DFT results

## hexagonal CdZnS2 (space group P63mc), (10-10) face, 6.9 Å slab
HSE06 results
electron affinity: 3.90 eV